formula; space group; system; theory; remark; defect formation energy [eV]
Zn3Cd2SSe4; C2, monoclinic; neutral Zn-on-Cd antisite (Zn(Cd)), relative to the pure elements, supercell of 40 atoms; HSE06; -; -0.2
CdNaK2F6; I4/m, tetragonal; neutral F vacancy (V(F)) (4-fold site), relative to the pure elements, supercell of 30 atoms; HSE06; doubtful: it includes the strain energy of another functional's geometry; -0.5
CaCuAs; P31m; neutral Cu-on-As antisite (next to 3 Ca and 6 Cu), 27-atom cell, from the pure elements; SevenNet-0 (machine-learned potential); -; 1.7
Sc5GeSe5; P-1, triclinic; neutral Se vacancy (V(Se)) (site 1 of 3), relative to the pure elements, supercell of 33 atoms; PET-OMAD-S (machine-learned potential); -; 3.6
CdThNAs; R-3m, rhombohedral; neutral Cd-on-Th antisite (Cd(Th)), relative to the pure elements, supercell of 32 atoms; r2SCAN+rVV10; -; 7.6
SnGaBa2As; P-1, triclinic; neutral Sn vacancy (V(Sn)), relative to the pure elements, supercell of 30 atoms; SevenNet-l3i5 (machine-learned potential); -; 0.9
Cu2Sb2Se5; -; neutral Se vacancy (V(Se)) (next to 2 Cu) in a sheet, relative to the pure elements, supercell of 36 atoms; PET-OMat-S (machine-learned potential); -; 0.3
SiGe; Imm2, orthorhombic; neutral Si vacancy (V(Si)) (site 5 of 5), 32-site supercell, μ_Ge at the Ge-rich limit; r2SCAN; -; 3.2
IrNb2HfO8; Cmmm, orthorhombic; neutral Hf-on-Nb antisite (Hf(Nb)), relative to the pure elements, supercell of 24 atoms; PBEsol; -; -2.0
WMo8; I4/mmm; neutral W-on-Mo antisite (next to 8 Mo), 27-atom cell, W-rich; HSE06; doubtful: it includes the strain energy of another functional's geometry; 0.0
W3MoS8; P-6m2; neutral W-on-Mo antisite, 48-atom cell, from the pure elements; HSE06+D3(BJ); doubtful: it includes the strain energy of another functional's geometry; 0.2
double perovskite Cs2NaSbCl6; Fm-3m; neutral Cl vacancy, 40-atom cell, from the pure elements; HSE06; -; 2.7
Cu4FeLa4BaO13; P4/m, tetragonal; neutral Cu-on-La antisite (Cu(La)), relative to the pure elements, supercell of 46 atoms; PBEsol; -; 8.6
InIrMg2O6; R3, rhombohedral; neutral Mg vacancy (V(Mg)) (site 2 of 2), relative to the pure elements, supercell of 40 atoms; SevenNet-0+D3(BJ) (machine-learned potential); not the ground state; 6.2
HfCu2Ba2S5; C2/m, monoclinic; neutral S vacancy (V(S)) (next to 1 Cu), relative to the pure elements, supercell of 30 atoms; r2SCAN; -; 3.9
Zn5Cu2Rh; C2/m, monoclinic; neutral Rh-on-Zn antisite (Rh(Zn)) (next to 4 Cu, 2 Rh and 6 Zn), relative to the pure elements, supercell of 32 atoms; BEEF-vdW; doubtful: it includes the strain energy of another functional's geometry; 0.0